Computed values

When Pb3Zn (Fm-3m) is calculated with revPBE, the volume is 29.6 Å³ per atom.
When Sn3Eu (Pm-3m) is calculated with r2SCAN (remark: not the ground state), the volume is 26.9 Å³ per atom.
When Ni6ScC2Te2 (Pm) is calculated with MACE-MPA-0 (machine-learned potential), the volume is 14.6 Å³ per atom.
We ran PET-OMAD-S (machine-learned potential) on TaNb2WB4 (R3m) and found that its volume is 11.7 Å³ per atom.
We ran MACE-MPA-0 (machine-learned potential) on Sn2Cu3Ag3 (Pmm2) and found that its volume is 17.1 Å³ per atom.
When GaTlSTe (Fmmm) is calculated with SevenNet-0 (machine-learned potential), the volume is 28.3 Å³ per atom.
When ZnCd4Te5 (Imm2) is calculated with r2SCAN, the volume is 33.8 Å³ per atom.
When Zr2SrCaO6 (P4/mmm) (at 15 GPa) is calculated with rigid-ion Morse (force field), the volume is 13.3 Å³ per atom.